DFT results

TiSi3C4 (P3m1), (11-20) surface, 7.8 Å film | PBE (remark: doubtful: it includes the strain energy of another functional's geometry) | E_surf: 2.25 J m-2
(11-20) RuMoN2 surface (P63/mmc, No. 194), 7.2 Å film | PET-OMAD-S (machine-learned potential) | E_surf: 2.00 J m-2
(11-20) alpha-GaLiO2 surface (R-3m, No. 166), 7.2 Å film | PBE (remark: doubtful: it includes the strain energy of another functional's geometry) | E_surf: 1.51 J m-2
CuAl2-type CrSb2 (I4/mcm), (101) surface, 10.8 Å film | PBE | E_surf: 0.60 J m-2
(110) Au2Ti surface (I4/mmm, No. 139), 12.1 Å film | PBEsol | E_surf: 1.43 J m-2
hexagonal Na3Bi (P63/mmc), (0001) surface, 8.4 Å film | PBEsol | E_surf: 0.36 J m-2
(100) AgPd2Ti surface (Pmmn, No. 59), 9.2 Å film | optB88-vdW (remark: doubtful: it includes the strain energy of another functional's geometry) | E_surf: 1.58 J m-2
(11-20) SnCdSrH2 surface (P3m1, No. 156), 9.5 Å film | LDA (remark: doubtful: it includes the strain energy of another functional's geometry) | E_surf: 0.71 J m-2
(100) HfCo2Si2 surface (I4/mmm, No. 139), 5.5 Å film | PBE (remark: doubtful: it includes the strain energy of another functional's geometry) | E_surf: 2.52 J m-2
NiCuZn2 (P4/mmm), (110) surface, 7.7 Å film | MACE-MPA-0 (machine-learned potential) | E_surf: 1.29 J m-2
(110) GaLiNa2As2 surface (Cmce, No. 64), 4.6 Å film | LDA (remark: doubtful: it includes the strain energy of another functional's geometry) | E_surf: 0.66 J m-2
(001) Ta2ZrC3 surface (Immm, No. 71), 4.8 Å film | PBE | E_surf: 3.84 J m-2
MgAl (P2/m), (001) surface, 15.1 Å film | PBEsol | E_surf: 0.62 J m-2
chlorargyrite (AgCl), (001) slab, 8.4 Å film | PBE | E_surf: 0.13 J m-2
(010) ordered Hf0.8Zr0.2N surface (Immm, No. 71), 9.0 Å film | PET-OMat-S (machine-learned potential) | E_surf: 1.12 J m-2
(100) Pd2CaAs2 surface (I4/mmm, No. 139), 8.6 Å film | r²SCAN | E_surf: 0.88 J m-2